First-principles data

HfF4 (100) surface, reaction Hf(OH)4* → Hf vacancy + Hf(OH)4(g) at a top Hf atom (originally bonded to 6 F), surface unit cell of 1.52 nm²; r2SCAN+rVV10 (remark: not checked against measurements); E_des of the etch product 4.67 eV
fluorinated bixbyite In2O3(111), with 3.4 F per nm², reaction In(OH)2* + F* → In vacancy + InF(OH)2(g) at a top In atom (originally bonded to 3 O and 3 F), 1.78 nm² cell; HSE06-D3(BJ)//r2SCAN+rVV10 (remark: not checked against measurements); E_des of the etch product 6.38 eV
NiCl2(10-14) with one added NiCl2 unit, reaction NiI2* → NiI2(g) at the added Ni atom (originally bonded to 4 Cl), 1.44 nm² cell; HSE06-D3(BJ)//r2SCAN+rVV10 (remark: not checked against measurements; a lower magnetic state may exist); E_des of the etch product 1.53 eV
surface-fluorinated monoclinic ZrO2(-111) (F coverage: 18.0 atoms/nm²), reaction Zr(NH2)* + 3 F* → Zr vacancy + ZrF3(NH2)(g) at a top Zr atom (originally bonded to 6 F; already out on the surface, 6.4 Å from its lattice site), reconstructed surface, 1.33 nm² cell; RPBE//r2SCAN+rVV10 (remark: not checked against measurements; includes a rearrangement of the surface; the surface has many rebuilt forms, and lower ones may exist; the surface is metastable, as it has a lower form); E_des of the etch product -0.79 eV
fluorinated rutile SnO2(110) surface with F coverage of 9.3 nm⁻², reaction Sn(OCH3)4* → Sn vacancy + Sn(OCH3)4(g) at a top Sn atom (originally bonded to 5 O and 1 F), surface unit cell of 1.29 nm²; RPBE//r2SCAN+rVV10 (remark: not checked against measurements; a state may be metastable; sensitive to the slab's thickness); E_des of the etch product 0.56 eV
α-PdCl2(110) surface, reaction PdI* + Cl* → Pd vacancy + PdClI(g) at a top Pd atom (originally bonded to 4 Cl), surface unit cell of 1.55 nm²; HSE06-D3(BJ)//r2SCAN+rVV10 (remark: not checked against measurements; another spin state is close in energy); E_des of the etch product 5.78 eV
YF3(010) with one added YF3 unit, reaction YCl* + 2 F* → YF2Cl(g) at the added Y atom (originally bonded to 6 F), surface unit cell of 1.66 nm²; rev-vdW-DF2//r2SCAN+rVV10 (remark: not checked against measurements); E_des of the etch product 2.96 eV
fluorinated α-Al2O3(0001) with 10.2 F/nm², reaction Al(NMe3)* + 3 F* → Al vacancy + AlF3(NMe3)(g) at a top Al atom (originally bonded to 3 F and 3 O), reconstructed surface, 1.37 nm² cell; rev-vdW-DF2//r2SCAN+rVV10 (remark: not checked against measurements; a state may be metastable; the surface has many rebuilt forms, and lower ones may exist); E_des of the etch product 3.80 eV